compound & system & method & remark & result \\
\hline
In2O3 with an amorphous structure & O atom (bonded to 4 In; 3.76 Å from the defect) at interstitial H (charge -1; as a hydroxyl; nearest metals In at 2.6 Å, In at 2.7 Å, In at 2.7 Å, In at 2.8 Å and In at 2.9 Å) & LAK on r2SCAN geometries & such values missed their lab check; a learned potential made the glass; it may ionize in a larger cell; metals trap two of the electrons, and in HSE06 such forms are almost never as stable as charge +1; includes a lasting rearrangement of the glass & electric quadrupole coupling constant C_Q of the O-17 nucleus 2.57 MHz \\
amorphous In-Ga oxide (In:Ga = 1:2) & O atom (neighbours Ga at 1.86 Å (which has 4 O), Ga at 1.89 Å (5 O), In at 2.13 Å (4 O); 3.47 Å from the defect) at interstitial H (charge -1; as H on metal; nearest metals Ga at 1.6 Å, In at 1.9 Å, Ga at 2.9 Å, Ga at 3.3 Å and In at 3.6 Å) & HSE06 on r2SCAN geometries & such values missed their lab check; a learned potential made the glass; usually not the lowest form at this charge & electric quadrupole coupling constant C_Q of the O-17 nucleus 6.60 MHz; asymmetry parameter η of the electric field gradient tensor 0.15 \\
amorphous gallium zinc oxide with an atomic Ga:Zn ratio of 2:1 & O atom (bonded to 3 Ga at 1.84 to 2.00 Å), defect-free, quenched sample 8 & HSE06 on r2SCAN geometries & such values missed their lab check; a learned potential made the glass & electric quadrupole coupling constant C_Q of the O-17 nucleus 4.58 MHz \\
amorphous 3:1:1 indium-gallium-zinc oxide & O atom (bonded to 3 In; to 4 In without the defect; 2.44 Å from the defect) at an O vacancy with one H 2.8 Å away (charge -1; as H on metal; the missing O was bonded to 3 In and 1 Ga; the metals nearest to the vacant site are Ga at 1.4 Å, In at 2.0 Å, In at 2.5 Å, In at 3.6 Å and Ga at 3.9 Å) & r²SCAN & such values missed their lab check; a learned potential made the glass; metals trap two of the electrons, and in HSE06 such forms are almost never as stable as charge +1 & electric quadrupole coupling constant C_Q of the O-17 nucleus 1.97 MHz; asymmetry parameter η of the electric field gradient tensor 0.38 \\
amorphous In-Zn oxide (In:Zn = 5:1) & O atom (bonded to 2 In and 2 Zn; 2.97 Å from the defect) at an O vacancy holding one H (charge -1; as H on metal; the missing O was bonded to 3 In; nearest metals In at 1.7 Å, In at 2.0 Å, In at 2.3 Å, In at 2.9 Å and Zn at 3.4 Å) & LAK on r2SCAN geometries & such values missed their lab check; a learned potential made the glass; the structure isn't a minimum in HSE06; it may ionize in a larger cell; metals trap two of the electrons, and in HSE06 such forms are almost never as stable as charge +1 & electric quadrupole coupling constant C_Q of the O-17 nucleus 2.18 MHz \\
amorphous gallium zinc oxide with an atomic Ga:Zn ratio of 1:5 & O atom (bonded to 1 Ga and 3 Zn at 1.89 to 2.08 Å), defect-free, quenched sample 6 & r²SCAN & such values missed their lab check; a learned potential made the glass & electric quadrupole coupling constant C_Q of the O-17 nucleus 2.05 MHz; asymmetry parameter η of the electric field gradient tensor 0.56 \\
amorphous 1:4:1 indium-gallium-zinc oxide & O atom (bonded to 1 In and 2 Ga at 1.84 to 2.20 Å), defect-free, quenched sample 7 & HSE06 on r2SCAN geometries & such values missed their lab check; a learned potential made the glass & electric quadrupole coupling constant C_Q of the O-17 nucleus 5.58 MHz \\
a-InGaZnO4 obtained at a quenching rate of 3 K ps⁻¹ & O atom (neighbours Ga at 1.84 Å (which has 4 O), In at 2.16 Å (4 O), In at 2.19 Å (6 O), In at 2.44 Å (6 O); 2.66 Å from the defect) at an O vacancy (charge +2; the missing O was bonded to 2 In, 1 Ga and 1 Zn; nearest metals Zn at 2.3 Å, Ga at 2.3 Å, In at 2.4 Å, In at 2.4 Å and Zn at 3.7 Å) & r²SCAN & such values missed their lab check; a learned potential made the glass & electric quadrupole coupling constant C_Q of the O-17 nucleus -3.09 MHz; asymmetry parameter η of the electric field gradient tensor 0.15 \\
amorphous In-Ga oxide (In:Ga = 3:1) & O atom (bonded to 3 In at 2.05 to 2.15 Å), defect-free, quenched sample 7 & r²SCAN & such values missed their lab check; a learned potential made the glass & electric quadrupole coupling constant C_Q of the O-17 nucleus 4.38 MHz; asymmetry parameter η of the electric field gradient tensor 0.10 \\
amorphous indium zinc oxide with an atomic In:Zn ratio of 1:2 & O atom (bonded to 2 In and 2 Zn; 3.11 Å from the defect) at an O vacancy (charge +2; the missing O was bonded to 2 In and 1 Zn; nearest metals In at 2.1 Å, Zn at 2.2 Å, In at 2.3 Å, Zn at 2.6 Å and Zn at 3.2 Å) & r²SCAN & such values missed their lab check; a learned potential made the glass & electric quadrupole coupling constant C_Q of the O-17 nucleus -3.16 MHz; asymmetry parameter η of the electric field gradient tensor 0.81 \\
amorphous gallium zinc oxide with an atomic Ga:Zn ratio of 5:1 & O atom (bonded to 3 Ga; 1.56 Å from the defect) at interstitial H (charge +1; as a hydroxyl; nearest metals Ga at 2.4 Å, Zn at 2.5 Å, Zn at 2.5 Å, Ga at 2.6 Å and Ga at 2.8 Å) & HSE06 on r2SCAN geometries & such values missed their lab check; a learned potential made the glass; the sign means little, as η is near 1 & electric quadrupole coupling constant C_Q of the O-17 nucleus -3.95 MHz \\
amorphous 5:1:6 indium-gallium-zinc oxide & O atom (bonded to 2 In and 2 Zn at 1.99 to 2.31 Å), defect-free, quenched sample 6 & r²SCAN & such values missed their lab check; a learned potential made the glass & electric quadrupole coupling constant C_Q of the O-17 nucleus 5.91 MHz; asymmetry parameter η of the electric field gradient tensor 0.15 \\